Simulation summary

When Nb2CrFe2Ru (C2/m) is calculated with RPA@PBEsol (remark: doubtful: it includes the strain energy of another functional's geometry), the energy of mixing ΔE_mix (reference states: Nb2CrFe3 and Nb2CrRu3, both in space group R-3m) is 1.295 meV/atom.